Simulation summary

W8TcSi [P4/nmm, #129]
functional: r2SCAN meta-GGA
magnetic moment per atom: 0.0 μB/atom

CoRuPd [R-3m]
functional: r2SCAN meta-GGA
magnetic moment per atom: 0.0 μB/atom

PbCdRu2O7 [Imma, #74]
functional: r2SCAN meta-GGA
magnetic moment per atom: 0.0 μB/atom

copper monoselenide [F-43m, #216]
functional: r2SCAN meta-GGA
magnetic moment per atom: 0.0 μB/atom

Sr21Sm2O24 [P2/m, #10]
functional: r2SCAN meta-GGA
remark: 4f moments left out
magnetic moment per atom: 0.0 μB/atom

MgCdS2 [P41212]
functional: r²SCAN+rVV10
magnetic moment per atom: 0.0 μB/atom

Sr2ZrTiS6 [P21/c, #14]
functional: r²SCAN+rVV10
magnetic moment per atom: 0.0 μB/atom

Rh2Mo3O12 [R-3, #148]
functional: r2SCAN meta-GGA
magnetic moment per atom: 0.0 μB/atom

Sc8C5F3 [P-4m2, #115]
functional: r2SCAN meta-GGA
magnetic moment per atom: 0.0 μB/atom

Pb3Sn7O20 [Cmmm, #65]
functional: r2SCAN meta-GGA
magnetic moment per atom: 0.0 μB/atom

Rb5Mn2O8(O2)2 [C2/m, #12]
functional: r2SCAN meta-GGA
remark: the magnetic order is undecided
magnetic moment per atom: 0.3 μB/atom

BeGa23Nb5PO48 [P1, #1]
functional: r2SCAN meta-GGA
remark: the magnetic order is undecided
magnetic moment per atom: 0.0 μB/atom

LaPd5 [P6/mmm, #191]
functional: r2SCAN meta-GGA
magnetic moment per atom: 0.0 μB/atom

Li9Mg8Ni2 [Cmmm]
functional: r2SCAN meta-GGA
magnetic moment per atom: 0.0 μB/atom

BiReO4 [Cmcm]
functional: r2SCAN meta-GGA
remark: the magnetic order is undecided
magnetic moment per atom: 0.0 μB/atom

RbB5C [P4/m, #83]
functional: r²SCAN+rVV10
magnetic moment per atom: 0.0 μB/atom

Co9Ni2Si26 [P-3m1]
functional: r2SCAN meta-GGA
magnetic moment per atom: 0.0 μB/atom

NaSr23MnW7N32 [Cm]
functional: r²SCANh
magnetic moment per atom: 0.0 μB/atom

CsGaBr3 [Fm-3m, #225]
functional: HSE06+D3
magnetic moment per atom: 0.0 μB/atom

Magnéli phase Ti9O17
functional: r²SCAN+U
magnetic moment per atom: 0.0 μB/atom

La2NTe [P4/nmm, #129]
functional: r2SCAN meta-GGA
magnetic moment per atom: 0.0 μB/atom

Cd2Sn7Te10 [P-3m1, #164]
functional: r2SCAN meta-GGA
magnetic moment per atom: 0.0 μB/atom

Cu3FeS4 [I-42m, #121]
functional: r2SCAN meta-GGA
magnetic moment per atom: 0.4 μB/atom

CdIn10GeTe13Se5 [P1, #1]
functional: r²SCAN+rVV10
magnetic moment per atom: 0.0 μB/atom